First-principles data

* FeC6H2O4N2·2H2O (P-1, #2): r2SCAN+rVV10 averaged Fe self-IFC 181 N/m, averaged C self-IFC 810 N/m, averaged O self-IFC 460 N/m, averaged N self-IFC 600 N/m, averaged H self-IFC 241 N/m
* GeAsTe (Pnna, #52): r2SCAN+rVV10 averaged Ge self-IFC 175 N/m, averaged As self-IFC 135 N/m, averaged Te self-IFC 105 N/m
* Fe2P3O12 (R-3c, #167): r2SCAN+U averaged Fe self-IFC 164 N/m, averaged P self-IFC 701 N/m, averaged O self-IFC 304 N/m
* Sr6YMnB6O18 (P-1, #2): r2SCAN+U averaged Sr self-IFC 115 N/m, averaged Y self-IFC 237 N/m, averaged Mn self-IFC 320 N/m, averaged B self-IFC 614 N/m, averaged O self-IFC 299 N/m
* potassium sodium ruthenium fluoride K2NaRuF6 (P21/c, #14): r2SCAN averaged K self-IFC 33 N/m, averaged Na self-IFC 82 N/m, averaged Ru self-IFC 570 N/m, averaged F self-IFC 114 N/m
* CuZn2P2O8 (P-1, #2): r2SCAN averaged Cu self-IFC 222 N/m, averaged Zn self-IFC 153 N/m, averaged P self-IFC 980 N/m, averaged O self-IFC 346 N/m
* chalcopyrite copper aluminum disulfide: r2SCAN averaged Cu self-IFC 62 N/m, averaged Al self-IFC 203 N/m, averaged S self-IFC 176 N/m
* open-framework silicon (Si24): r2SCAN averaged Si self-IFC 213 N/m
* barium nitridoborate (P212121, #19): r2SCAN averaged Ba self-IFC 87 N/m, averaged B self-IFC 579 N/m, averaged N self-IFC 314 N/m
* intermetallic ZrAu3 (Pmmn, #59): r2SCAN averaged Zr self-IFC 127 N/m, averaged Au self-IFC 103 N/m
* barium vanadium oxide BaV3O8 (P21/m, #11): r2SCAN+U averaged Ba self-IFC 60 N/m, averaged V self-IFC 663 N/m, averaged O self-IFC 248 N/m
* IrPTe (P213, #198): r2SCAN averaged Ir self-IFC 290 N/m, averaged P self-IFC 228 N/m, averaged Te self-IFC 246 N/m
* titanium tantalum carbide Ti7TaC8 (Fm-3m, #225): r2SCAN averaged Ti self-IFC 274 N/m, averaged Ta self-IFC 347 N/m, averaged C self-IFC 257 N/m
* intermetallic Ni3Sn4 (R-3m, #166): r2SCAN averaged Ni self-IFC 115 N/m, averaged Sn self-IFC 119 N/m
* LiH2C5O4 (P-1): r2SCAN averaged Li self-IFC 77 N/m, averaged H self-IFC 209 N/m, averaged C self-IFC 805 N/m, averaged O self-IFC 469 N/m
* BaAg2S2 (P-3m1): r2SCAN averaged Ag self-IFC 29 N/m, averaged Ba self-IFC 80 N/m, averaged S self-IFC 81 N/m
* Pb5ZrTi4O15 (Cmm2): r2SCAN averaged Pb self-IFC 99 N/m, averaged Zr self-IFC 353 N/m, averaged Ti self-IFC 382 N/m, averaged O self-IFC 170 N/m
* ZrSi2 (Cmcm): r2SCAN averaged Zr self-IFC 222 N/m, averaged Si self-IFC 148 N/m
* intermetallic NiCu (P63/mmc, #194): r2SCAN averaged Ni self-IFC 143 N/m, averaged Cu self-IFC 148 N/m
* orthorhombic zinc tantalate: r2SCAN averaged Zn self-IFC 128 N/m, averaged Ta self-IFC 478 N/m, averaged O self-IFC 233 N/m
* β1-ZnNi: r2SCAN averaged Ni self-IFC 129 N/m, averaged Zn self-IFC 139 N/m
* VAgP2Se6 (P1, #1): r2SCAN+rVV10 averaged Ag self-IFC 22 N/m, averaged V self-IFC 150 N/m, averaged P self-IFC 288 N/m, averaged Se self-IFC 123 N/m
* barium rhodium germanide BaRh2Ge2 (I4/mmm, #139): r2SCAN averaged Ba self-IFC 61 N/m, averaged Rh self-IFC 193 N/m, averaged Ge self-IFC 166 N/m
* α-magnesium hydride (P42/mnm, #136): r2SCAN averaged Mg self-IFC 116 N/m, averaged H self-IFC 67 N/m
* barium hafnium oxide Ba6HfO8 (Fm-3m, #225): r2SCAN averaged Ba self-IFC 92 N/m, averaged Hf self-IFC 299 N/m, averaged O self-IFC 96 N/m
* Si2ON2 (Cmc21): r2SCAN averaged Si self-IFC 642 N/m, averaged O self-IFC 382 N/m, averaged N self-IFC 484 N/m
* ordered SiTe0.5Se1.5 (Cm, #8): r2SCAN+rVV10 averaged Si self-IFC 237 N/m, averaged Te self-IFC 124 N/m, averaged Se self-IFC 141 N/m
* MgCoO2 (P21/m): r2SCAN+U averaged Mg self-IFC 179 N/m, averaged Co self-IFC 180 N/m, averaged O self-IFC 175 N/m
* rubidium cerium sulfide RbCeS2 (R-3m, #166): r2SCAN+rVV10 averaged Rb self-IFC 36 N/m, averaged Ce self-IFC 129 N/m, averaged S self-IFC 78 N/m
* intermetallic HoPdZn (P-62m, #189): r2SCAN averaged Ho self-IFC 88 N/m, averaged Pd self-IFC 81 N/m, averaged Zn self-IFC 68 N/m
* strontium copper germanide SrCu2Ge2 (I4/mmm, #139): r2SCAN averaged Sr self-IFC 88 N/m, averaged Cu self-IFC 72 N/m, averaged Ge self-IFC 116 N/m
* hexagonal rubidium hexafluoromanganate(IV): r2SCAN+U averaged Rb self-IFC 37 N/m, averaged Mn self-IFC 667 N/m, averaged F self-IFC 138 N/m